Relaxed structures from a DFT study of Zn on Al's site near the interface of amorphous Al2O3 on amorphous InGaZnO4

They can include metastable forms and reference structures, such as a clean host or a free molecule. Learned potentials proposed many of the starting structures, and made any amorphous part.

A periodic cell (Al51Ga20In20O158Zn21, charge +1), relaxed in HSE06:
270
Lattice="11 0 0 0 11 0 0 0 25.6374" pbc="T T T"
O 7.568 9.46 0.228
O 0.259 9.904 0.228
Ga 8.302 3.746 0.289
In 2.586 3.953 0.471
O 5.689 7.193 0.637
Zn 6.914 0.227 0.658
Zn 3.535 0.549 0.666
In 9.4 9.074 1.037
Ga 5.685 5.311 1.054
O 8.978 5.317 1.073
In 10.946 6.132 1.135
In 3.575 7.517 1.067
O 1.388 7.706 1.122
O 5.831 3.228 1.166
O 3.833 5.393 1.293
O 3.056 2.217 1.636
O 9.079 2.677 1.605
Zn 10.987 2.894 1.599
O 3.327 9.827 1.602
O 0.39 0.963 1.716
Zn 1.45 9.644 1.816
O 0.904 4.483 2.187
O 5.813 0.288 2.344
O 9.639 7.537 2.518
O 8.782 10.575 2.468
Ga 5.787 2.115 2.556
O 6.379 5.582 2.847
Zn 8.437 5.806 2.913
Ga 10.349 0.304 3.053
O 4.287 7.718 3.073
Ga 2.835 2.032 3.429
Zn 8.823 2.876 3.493
O 0.388 9.739 3.48
In 4.247 9.897 3.478
O 1.054 6.739 3.72
O 7.136 2.079 3.819
O 4.589 2.686 3.874
Zn 4.984 4.692 3.939
Ga 10.727 7.992 3.94
Ga 1.352 4.901 3.951
In 7.346 10.919 4.104
O 2.896 0.379 4.169
O 9.298 4.55 4.266
Zn 2.87 7.144 4.261
In 6 7.348 4.275
O 1.655 3.035 4.375
O 10.107 1.468 4.46
O 3.21 5.21 4.548
O 5.991 9.408 4.451
O 7.876 6.923 4.997
Zn 1.575 10.194 5.022
O 2.948 8.856 5.124
Ga 5.709 2.433 5.48
O 6.144 4.245 5.52
O 8.707 10.072 5.474
Zn 0.091 3.004 5.598
O 10.612 8.151 5.737
O 0.852 4.936 5.885
In 8.214 5.032 5.933
O 6.599 0.924 5.953
O 5.046 6.871 6.126
In 2.795 4.059 6.331
In 9.736 0.545 6.422
In 8.633 8.239 6.545
O 4.146 2.356 6.577
Zn 0.281 6.583 6.694
O 0.797 10.782 6.721
In 3.866 8.336 6.917
O 9.713 2.612 6.985
Zn 2.758 0.966 7.06
O 1.504 2.573 7.181
O 9.384 6.33 7.345
O 4.165 10.431 7.278
Zn 5.599 5.415 7.365
O 1.731 7.754 7.609
In 6.374 10.835 7.652
O 7.411 4.46 7.771
O 7.086 8.842 7.834
Ga 0.826 9.366 7.928
O 3.942 4.519 8.012
O 8.441 0.457 8.118
In 8.036 2.575 8.476
Ga 4.393 2.745 8.554
O 6.057 1.926 8.694
In 0.137 2.977 8.655
O 10.154 9.109 8.691
Zn 8.534 5.566 8.978
O 4.205 8.381 9.022
O 3.32 1.217 9.093
Ga 3.896 10.289 9.166
O 5.944 6.151 9.26
O 1.993 9.86 9.346
O 10.943 1.171 9.645
O 9.42 3.809 9.565
Zn 2.316 7.705 9.565
In 6.308 8.18 9.659
O 5.71 10.419 9.771
In 9.362 10.928 9.941
Zn 1.681 0.616 10.149
Ga 10.048 7.952 10.192
O 1.408 3.673 10.261
O 8.412 7.054 10.261
O 4.43 3.504 10.379
Ga 4.775 5.33 10.388
O 0.617 7.086 10.462
Zn 6.197 1.237 10.584
O 8.135 1.539 10.573
O 3.281 6.474 10.761
O 9.767 9.435 11.335
Ga 2.941 3.029 11.383
O 0.474 3.934 11.361
In 9.403 2.906 11.592
O 2.253 1.411 11.785
In 1.495 5.789 11.89
O 5.923 8.539 11.939
O 3.393 9.353 11.91
O 5.542 5.963 12.026
Zn 7.719 6.25 12.032
Ga 4.295 7.567 12.002
O 5.201 1.26 12.213
Zn 4.98 10.37 12.444
O 8.404 4.5 12.463
O 2.904 4.364 12.59
O 10.245 1.384 12.791
Ga 9.803 8.974 13.122
Ga 1.054 1.263 13.168
O 8.321 7.794 13.215
O 0.542 8.263 13.448
Ga 2.269 9.095 13.364
Zn 4.463 4.968 13.471
O 0.266 5.696 13.519
O 3.228 7.245 13.453
Ga 5.932 2.025 13.688
O 7.756 2.11 13.699
Ga 6.71 8.457 13.775
O 5.945 3.845 13.965
O 1.535 10.716 13.978
Al 7.806 3.984 14.069
O 6.234 10.2 14.074
Zn 0.037 4.048 14.31
O 1.159 2.558 14.376
O 9.536 10.021 14.582
Al 0.554 6.946 14.675
In 9.296 1.183 14.814
O 9.306 3.551 15.025
O 7.534 5.572 15.007
O 3.098 9.151 15.096
O 5.752 7.597 15.187
Al 3.639 7.446 15.325
O 5.325 1.455 15.375
O 4.184 5.68 15.377
O 1.963 6.66 15.642
O 10.172 7.239 15.684
Al 1.986 10.393 15.732
Al 6.196 10.938 15.683
Al 5.902 5.668 15.812
O 3.117 3.392 15.905
Al 9.824 9.011 16.049
O 7.832 0.316 16.232
Al 1.442 2.496 16.153
Al 2.501 5.016 16.156
Al 8.594 6.493 16.153
O 2.298 0.975 16.339
O 0.71 4.239 16.347
O 8.176 8.305 16.336
O 0.474 9.637 16.398
O 10.595 1.825 16.539
Al 4.629 2.737 16.46
Al 9.801 3.48 16.79
O 5.804 4.08 16.762
O 5.519 9.743 16.783
Al 6.516 8.233 16.924
O 8.92 5.082 17.232
O 6.735 6.409 17.313
O 3.956 7.639 17.288
O 8.085 2.731 17.377
Al 7.301 4.245 17.669
O 2.732 10.111 17.673
Al 7.911 1.069 17.831
O 2.581 5.219 17.907
Al 4.206 9.282 17.864
O 4.335 1.902 17.962
O 1.577 2.535 18.122
Al 0.982 9.546 18.113
Al 2.659 1.022 18.181
Al 2.768 6.87 18.39
O 10.32 3.46 18.576
Al 1.142 4.294 18.569
O 1.39 7.914 18.576
O 10.207 9.059 18.593
O 6.487 0.463 18.677
Al 10.915 1.742 18.676
O 6.721 8.47 18.71
O 9.351 0.745 18.779
O 0.902 0.166 18.86
O 0.105 5.725 18.869
Al 9.464 5.027 19.231
Al 7.205 6.764 19.152
O 7.441 4.741 19.349
O 8.94 6.814 19.318
Al 10.703 7.403 19.28
Al 5.133 1.462 19.505
O 4.552 9.314 19.647
Al 9.491 10.249 19.689
Al 6.383 9.927 19.822
O 3.371 0.827 19.899
O 3.473 6.737 19.994
O 1.851 4.251 20.333
O 5.951 6.375 20.355
O 0.458 1.872 20.479
O 5.992 2.777 20.465
O 8 10.122 20.525
Al 0.97 0.164 20.75
Al 6.145 4.606 20.797
Al 4.855 7.742 20.774
O 5.591 0.322 20.916
O 2.054 9.725 20.861
O 9.758 4.708 20.961
O 0.111 7.437 21.007
Al 3.75 10.411 20.977
Al 2.94 5.45 21.065
O 10.443 10.338 21.115
Al 1.3 2.999 21.458
O 6.207 8.761 21.475
O 4.373 4.548 21.637
Al 6.605 1.646 21.823
Al 0.066 5.755 21.823
Al 1.656 8.146 21.782
O 3.622 8.277 22.016
O 1.839 6.272 22.172
Al 7.594 9.602 22.158
O 8.259 2.335 22.252
O 7.178 4.842 22.311
Al 8.861 4.183 22.398
O 2.682 2.439 22.492
O 0.997 0.425 22.562
O 0.449 3.972 22.63
O 3.863 10.929 22.77
Al 4.14 3.337 22.906
Al 10.604 10.215 22.895
O 7.014 0.099 23.029
O 9.057 9.059 23.013
O 5.602 2.363 23.132
O 9.8 5.918 23.111
Al 2.462 0.844 23.31
O 0.754 8.821 23.282
O 5.035 6.465 23.586
Al 4.151 7.931 23.639
Al 6.574 5.759 23.706
Al 5.356 10.848 23.731
Al 9.287 7.442 23.768
Al 8.686 1.7 23.865
O 9.983 0.519 24.19
O 9.309 3.529 24.198
O 7.585 7.153 24.194
O 5.371 9.141 24.245
Al 0.094 3.928 24.316
O 4.06 3.469 24.671
O 2.837 8.06 24.774
O 2.136 0.533 24.969
Al 5.711 2.642 25.018
Al 1.044 8.385 25.013
O 6.686 4.612 25.099
O 5.195 0.809 25.233
O 7.497 1.958 25.18
O 1 5.122 25.217
O 10.266 7.651 25.237
Al 6.556 8.215 25.183
O 0.57 2.568 25.324
Al 0.426 0.74 25.482

A periodic cell (Al51Ga20In20O158Zn21, net moment 1 μB), relaxed in HSE06:
270
Lattice="11 0 0 0 11 0 0 0 25.6374" pbc="T T T"
O 7.588 9.471 0.248
O 0.264 9.915 0.25
Ga 8.294 3.74 0.313
In 2.591 3.962 0.498
Zn 6.875 0.225 0.625
O 5.705 7.192 0.631
Zn 3.568 0.542 0.68
Ga 5.699 5.315 1.081
O 8.996 5.315 1.059
In 10.964 6.133 1.135
In 3.591 7.528 1.07
O 1.399 7.708 1.11
In 9.415 9.08 1.093
O 5.871 3.231 1.18
O 3.847 5.407 1.296
O 3.077 2.219 1.623
O 9.071 2.678 1.628
Zn 10.98 2.887 1.629
O 3.357 9.785 1.568
O 0.397 0.962 1.749
Zn 1.485 9.641 1.822
O 5.734 0.296 2.239
O 0.925 4.473 2.175
O 9.69 7.505 2.53
Ga 5.835 2.087 2.561
O 8.856 10.524 2.58
O 6.422 5.577 2.861
Zn 8.475 5.762 2.916
Ga 10.423 0.287 3.14
O 4.378 7.714 3.067
Ga 2.893 2.018 3.421
In 4.358 9.893 3.423
Zn 8.862 2.818 3.546
O 0.457 9.705 3.493
O 1.149 6.719 3.685
O 7.179 1.98 3.818
O 4.644 2.667 3.877
Ga 1.401 4.874 3.943
Ga 10.806 7.945 3.944
Zn 5.056 4.676 3.995
O 2.965 0.34 4.096
O 1.689 3.002 4.346
O 9.302 4.527 4.258
Zn 2.966 7.117 4.261
In 6.096 7.355 4.299
In 7.518 10.903 4.274
O 6.119 9.417 4.382
O 10.133 1.444 4.534
O 3.26 5.176 4.55
Zn 1.688 10.152 4.995
O 7.949 6.931 5.073
O 3.067 8.832 5.114
Ga 5.733 2.378 5.508
O 6.215 4.178 5.536
Zn 0.131 2.931 5.626
O 10.701 8.086 5.731
O 8.847 10.111 5.685
O 0.873 4.891 5.842
O 6.647 0.896 6.012
In 8.282 5.019 5.964
O 5.109 6.823 6.111
In 2.806 4.015 6.324
O 4.139 2.299 6.549
In 9.892 0.526 6.736
Zn 0.347 6.52 6.706
In 8.769 8.233 6.668
O 0.952 10.72 6.707
In 3.949 8.295 6.925
Zn 2.753 0.91 7.073
O 9.736 2.624 7.056
O 1.504 2.545 7.156
O 4.232 10.379 7.308
Zn 5.652 5.38 7.376
O 9.47 6.254 7.378
O 1.839 7.66 7.57
In 6.443 10.814 7.734
O 7.452 4.452 7.799
O 7.086 8.799 7.838
Ga 0.894 9.256 7.863
O 3.989 4.483 7.978
O 8.466 0.423 8.327
In 8.063 2.568 8.508
Ga 4.39 2.711 8.515
O 10.189 8.922 8.472
O 6.053 1.9 8.626
In 0.242 3.047 8.752
Zn 8.598 5.514 9.011
O 4.239 8.313 9.041
O 3.337 1.169 9.075
O 10.992 1.019 9.227
Ga 3.909 10.213 9.181
O 5.936 6.098 9.283
O 2.006 9.76 9.325
Zn 2.317 7.615 9.552
O 9.465 3.798 9.653
In 6.329 8.127 9.652
O 5.685 10.395 9.849
Zn 1.655 0.558 10.021
O 1.63 3.875 10.054
Ga 10.017 7.936 10.054
O 8.367 7.051 10.228
In 9.427 0.185 10.285
O 0.54 6.981 10.341
O 4.499 3.423 10.37
Ga 4.743 5.271 10.371
Zn 6.043 1.311 10.535
O 7.956 1.685 10.591
O 3.24 6.393 10.76
Ga 2.866 3.021 11.211
O 9.736 9.368 11.236
In 1.313 5.44 11.565
O 2.164 1.402 11.658
In 9.131 2.949 11.717
O 3.399 9.309 11.839
O 5.466 5.9 12.041
Zn 7.612 6.329 12.005
Ga 4.253 7.491 11.988
O 5.913 8.458 11.976
O 0.074 3.677 12.082
O 10.19 1.042 12.16
O 5.198 1.203 12.239
Zn 5.014 10.307 12.333
O 8.238 4.61 12.526
O 2.825 4.238 12.567
Ga 0.878 1.161 12.932
Ga 9.785 8.987 13.042
O 8.301 7.823 13.233
Ga 2.285 9.076 13.308
Zn 4.384 4.859 13.449
O 0.328 5.685 13.403
O 0.516 8.298 13.402
O 3.249 7.311 13.49
O 7.852 2.113 13.632
Ga 5.986 1.961 13.668
Ga 6.674 8.457 13.798
O 1.535 10.718 13.857
O 5.909 3.769 13.997
Al 7.723 4.047 14.119
O 6.24 10.206 14.091
Zn 10.972 4.018 14.156
O 0.483 2.152 14.409
O 9.526 10.079 14.507
Al 0.556 6.938 14.556
In 9.346 1.23 14.905
O 9.227 3.611 15.052
O 7.447 5.605 15.051
O 3.035 9.177 15.107
O 5.725 7.612 15.236
Al 3.576 7.46 15.315
O 5.342 1.461 15.372
O 4.121 5.671 15.352
O 1.902 6.664 15.616
O 10.15 7.25 15.558
Al 1.897 10.42 15.627
Al 6.193 10.942 15.699
O 3.007 3.348 15.758
Al 5.816 5.731 15.852
Al 9.802 9.017 15.934
Al 1.288 2.466 16.113
O 0.64 4.213 16.13
Al 2.412 4.995 16.082
Al 8.6 6.514 16.093
O 7.833 0.362 16.248
O 2.184 0.98 16.299
O 8.175 8.307 16.333
Al 4.565 2.764 16.386
O 0.408 9.68 16.373
O 10.496 1.866 16.696
Al 9.747 3.559 16.802
O 5.724 4.119 16.772
O 5.505 9.753 16.799
Al 6.509 8.247 16.942
O 8.899 5.162 17.238
O 3.894 7.65 17.27
O 8.029 2.815 17.401
O 6.665 6.42 17.369
Al 7.237 4.34 17.669
O 2.695 10.162 17.685
Al 7.879 1.142 17.845
O 2.494 5.209 17.843
Al 4.149 9.298 17.837
O 4.272 1.937 17.904
Al 2.604 1.051 18.145
O 1.535 2.586 18.083
Al 0.942 9.591 18.091
Al 2.703 6.865 18.352
O 1.358 7.951 18.546
O 10.309 3.542 18.583
O 10.199 9.107 18.642
O 6.446 0.512 18.654
Al 10.86 1.789 18.661
Al 1.132 4.305 18.662
O 6.722 8.505 18.72
O 0.857 0.212 18.849
O 9.291 0.814 18.834
O 0.111 5.767 18.914
Al 7.192 6.802 19.179
Al 9.447 5.081 19.254
Al 10.691 7.457 19.304
O 7.432 4.791 19.364
O 8.931 6.858 19.355
Al 5.091 1.515 19.463
O 4.522 9.342 19.626
Al 9.464 10.301 19.705
Al 6.351 9.968 19.809
O 3.334 0.888 19.871
O 3.438 6.738 19.952
O 5.969 2.814 20.442
O 1.87 4.254 20.357
O 5.923 6.41 20.367
O 0.446 1.921 20.466
O 7.965 10.157 20.522
Al 0.947 0.206 20.741
Al 4.817 7.776 20.749
Al 6.13 4.641 20.807
O 5.546 0.365 20.884
O 2.044 9.769 20.863
Al 3.732 10.48 20.942
O 9.751 4.737 20.976
O 0.104 7.482 21.028
Al 2.934 5.484 21.078
O 10.417 10.395 21.131
Al 1.296 3.006 21.488
O 6.166 8.8 21.463
O 4.363 4.58 21.645
Al 6.584 1.675 21.809
Al 0.051 5.79 21.841
Al 1.649 8.184 21.795
O 3.593 8.253 22.012
Al 7.57 9.617 22.149
O 8.248 2.354 22.248
O 1.819 6.29 22.175
O 7.173 4.868 22.313
Al 8.853 4.204 22.409
O 2.686 2.461 22.513
O 0.989 0.479 22.555
O 0.438 3.987 22.643
O 3.846 10.936 22.75
Al 4.136 3.374 22.922
Al 10.592 10.253 22.904
O 6.98 0.116 23
O 9.039 9.081 23.005
O 5.605 2.413 23.118
O 9.789 5.948 23.121
Al 2.458 0.859 23.322
O 0.75 8.866 23.291
O 5.028 6.464 23.59
Al 4.149 7.93 23.635
Al 6.571 5.772 23.722
Al 5.337 10.847 23.708
Al 9.279 7.473 23.78
Al 8.692 1.727 23.863
O 9.978 0.532 24.194
O 9.306 3.54 24.197
O 7.579 7.173 24.194
O 5.375 9.145 24.242
Al 0.093 3.924 24.332
O 4.066 3.493 24.685
O 2.835 8.067 24.764
O 2.141 0.536 24.98
Al 5.716 2.664 25.017
Al 1.045 8.405 25.02
O 6.69 4.617 25.102
O 5.182 0.831 25.183
O 7.497 1.962 25.173
O 1.01 5.12 25.214
O 10.263 7.677 25.244
Al 6.566 8.234 25.196
O 0.552 2.563 25.342
Al 0.434 0.743 25.516

A periodic cell (Al51Ga20In20O158Zn21, charge -1), relaxed in HSE06:
270
Lattice="11 0 0 0 11 0 0 0 25.6374" pbc="T T T"
O 7.581 9.474 0.248
O 0.262 9.912 0.237
Ga 8.286 3.743 0.291
In 2.582 3.954 0.487
Zn 6.844 0.228 0.576
O 5.702 7.191 0.631
Zn 3.599 0.528 0.676
O 8.985 5.319 1.04
Ga 5.689 5.31 1.078
In 10.956 6.126 1.128
In 3.582 7.524 1.066
O 1.387 7.699 1.101
In 9.41 9.078 1.096
O 5.866 3.234 1.167
O 3.836 5.405 1.285
O 3.352 9.754 1.545
O 3.07 2.214 1.604
O 9.057 2.678 1.601
Zn 10.966 2.875 1.616
O 0.4 0.955 1.728
Zn 1.484 9.635 1.809
O 5.619 0.315 2.124
O 0.909 4.459 2.17
Ga 5.826 2.071 2.538
O 9.697 7.493 2.527
O 8.878 10.49 2.611
O 6.411 5.573 2.859
Zn 8.464 5.752 2.898
Ga 10.445 0.282 3.132
O 4.382 7.712 3.069
Ga 2.902 1.996 3.4
In 4.39 9.89 3.387
Zn 8.841 2.797 3.523
O 0.475 9.693 3.493
O 1.164 6.702 3.681
O 7.168 1.913 3.789
O 4.647 2.65 3.864
Ga 1.394 4.849 3.937
Ga 10.821 7.928 3.938
Zn 5.057 4.664 4.009
O 2.974 0.308 4.058
O 9.26 4.515 4.232
O 1.702 2.971 4.335
Zn 2.979 7.1 4.275
In 6.108 7.363 4.289
O 6.182 9.43 4.302
In 7.617 10.895 4.365
O 10.112 1.468 4.472
O 3.252 5.154 4.546
Zn 1.718 10.122 4.989
O 7.954 6.938 5.074
O 3.099 8.809 5.138
Ga 5.729 2.334 5.499
O 6.223 4.132 5.521
Zn 0.108 2.836 5.609
O 10.72 8.047 5.727
O 0.839 4.828 5.817
O 8.927 10.127 5.786
In 8.264 5.011 5.947
O 6.648 0.862 6.03
O 5.131 6.798 6.096
In 2.778 3.942 6.291
O 4.127 2.236 6.52
Zn 0.341 6.46 6.688
In 8.784 8.212 6.69
O 1.002 10.651 6.722
In 9.965 0.448 6.978
In 3.974 8.252 6.95
Zn 2.763 0.847 7.088
O 1.477 2.472 7.128
O 9.728 2.548 7.084
O 4.242 10.332 7.348
Zn 5.645 5.348 7.381
O 9.466 6.227 7.36
O 1.86 7.566 7.567
O 7.454 4.437 7.786
O 7.073 8.773 7.838
Ga 0.926 9.16 7.843
In 6.417 10.797 7.774
O 3.98 4.438 7.912
O 8.413 0.377 8.423
O 10.209 8.87 8.444
In 8.06 2.565 8.523
Ga 4.377 2.685 8.486
O 6.047 1.887 8.601
In 0.261 3.024 8.759
Zn 8.603 5.5 9.003
O 3.32 1.142 9.062
O 4.247 8.267 9.06
O 10.937 0.961 9.188
Ga 3.896 10.155 9.233
O 5.921 6.055 9.28
O 1.995 9.693 9.319
O 9.499 3.817 9.634
Zn 2.286 7.49 9.555
In 6.336 8.082 9.66
O 1.712 3.889 9.935
O 5.666 10.4 9.889
Zn 1.618 0.489 9.988
Ga 10.018 7.901 10.052
O 8.35 7.035 10.214
O 4.53 3.393 10.334
O 0.495 6.874 10.322
In 9.365 0.194 10.362
Ga 4.74 5.249 10.405
Zn 6.02 1.378 10.535
O 7.935 1.77 10.603
O 3.238 6.356 10.778
Ga 2.873 2.981 11.138
O 9.715 9.334 11.211
O 2.148 1.373 11.579
In 1.183 5.242 11.563
In 9.189 2.983 11.718
O 3.409 9.33 11.775
Zn 7.606 6.338 12.025
Ga 4.228 7.489 11.973
O 5.909 8.444 11.963
O 5.46 5.899 12.056
O 10.09 0.922 12.222
O 5.188 1.215 12.237
O 0.137 3.38 12.159
Zn 5.042 10.312 12.268
O 2.842 4.177 12.514
O 8.241 4.623 12.527
Ga 0.803 1.363 12.836
Ga 9.785 9.03 13.035
O 8.297 7.842 13.226
Ga 2.276 9.16 13.251
Zn 4.348 4.845 13.445
O 0.359 5.704 13.401
O 0.517 8.361 13.381
O 3.239 7.391 13.485
Ga 5.976 1.971 13.667
O 7.835 2.131 13.656
O 1.519 10.816 13.746
Ga 6.668 8.47 13.788
O 5.89 3.78 13.991
Al 7.709 4.048 14.115
Zn 10.901 4.002 14.085
O 6.239 10.221 14.075
O 0.423 2.088 14.479
Al 0.573 6.978 14.504
O 9.49 10.075 14.521
In 9.359 1.228 14.884
O 7.427 5.62 15.043
O 9.206 3.646 15.065
O 2.979 9.242 15.092
O 5.721 7.636 15.231
O 4.095 5.705 15.321
Al 3.535 7.511 15.299
O 5.322 1.47 15.369
O 10.161 7.274 15.522
Al 1.814 10.506 15.494
O 1.884 6.697 15.613
O 2.982 3.367 15.746
Al 6.19 10.958 15.684
Al 5.788 5.756 15.833
Al 9.798 9.023 15.939
Al 8.622 6.519 16.042
Al 1.253 2.475 16.124
Al 2.376 5.016 16.066
O 7.824 0.386 16.244
O 0.62 4.223 16.178
O 2.162 0.984 16.308
O 8.176 8.291 16.339
O 0.401 9.728 16.344
Al 4.543 2.782 16.372
O 10.463 1.882 16.737
Al 9.741 3.586 16.799
O 5.698 4.139 16.753
O 5.508 9.77 16.788
Al 6.502 8.251 16.93
O 8.885 5.2 17.233
O 3.873 7.692 17.247
O 8.004 2.854 17.408
O 6.611 6.426 17.377
Al 7.212 4.384 17.648
Al 7.869 1.177 17.833
O 2.491 5.237 17.828
Al 4.149 9.332 17.826
O 2.708 10.207 17.773
O 4.26 1.961 17.897
Al 2.597 1.067 18.144
O 1.525 2.596 18.094
Al 0.955 9.63 18.057
Al 2.687 6.897 18.325
O 1.341 7.982 18.521
O 6.435 0.536 18.645
O 10.293 3.571 18.59
Al 1.112 4.33 18.617
O 10.184 9.132 18.6
Al 10.836 1.813 18.661
O 6.709 8.523 18.71
O 0.818 0.228 18.858
O 9.26 0.848 18.852
O 0.098 5.798 18.893
Al 9.435 5.111 19.238
Al 7.178 6.821 19.167
Al 10.68 7.488 19.279
Al 5.084 1.544 19.45
O 7.416 4.822 19.354
O 8.917 6.886 19.357
O 4.527 9.368 19.627
Al 9.464 10.321 19.683
Al 6.348 9.993 19.792
O 3.326 0.934 19.882
O 3.426 6.771 19.928
O 1.853 4.279 20.331
O 5.962 2.842 20.428
O 5.914 6.438 20.369
O 0.427 1.935 20.475
O 7.965 10.154 20.504
Al 0.933 0.22 20.736
Al 4.808 7.804 20.738
Al 6.124 4.666 20.792
O 5.55 0.394 20.877
O 2.042 9.788 20.86
Al 3.723 10.511 20.919
O 9.74 4.763 20.962
Al 2.921 5.508 21.045
O 0.1 7.505 21.006
O 10.407 10.398 21.123
Al 1.293 3.031 21.465
O 6.153 8.824 21.474
O 4.347 4.604 21.625
Al 6.579 1.704 21.789
Al 0.04 5.811 21.817
Al 1.645 8.197 21.778
O 3.583 8.248 22.009
Al 7.572 9.63 22.132
O 8.246 2.368 22.23
O 1.807 6.302 22.155
O 7.17 4.883 22.302
Al 8.851 4.218 22.393
O 2.675 2.476 22.503
O 0.983 0.477 22.557
O 0.428 4.001 22.627
O 3.839 10.945 22.727
Al 4.125 3.397 22.903
Al 10.587 10.255 22.895
O 6.986 0.131 22.987
O 9.031 9.088 23
O 5.604 2.452 23.093
O 9.786 5.964 23.108
Al 2.456 0.869 23.312
O 0.74 8.864 23.283
O 5.023 6.466 23.599
Al 4.139 7.929 23.629
Al 6.567 5.778 23.713
Al 5.335 10.842 23.67
Al 8.683 1.727 23.842
Al 9.271 7.482 23.773
O 9.97 0.535 24.184
O 9.301 3.547 24.182
O 7.573 7.178 24.191
O 5.364 9.15 24.239
Al 0.089 3.924 24.316
O 4.057 3.507 24.668
O 2.824 8.059 24.756
O 2.152 0.539 24.974
Al 5.708 2.677 24.991
Al 1.036 8.401 25.011
O 5.171 0.846 25.125
O 7.487 1.968 25.149
O 6.683 4.619 25.089
O 1.002 5.117 25.207
O 10.251 7.679 25.241
Al 6.556 8.236 25.192
O 0.551 2.562 25.324
Al 0.442 0.74 25.499
